Calculated properties

Ti-doped Σ5 (210)[001] symmetric tilt grain boundary of bcc W, Γ = 1/0.90 atoms/nm² / DFT-r2SCAN (remark: this method missed its lab check) / impurity segregation energy from substitutional solution in bulk tungsten, energetically most favourable site (negative if bound): -0.09 eV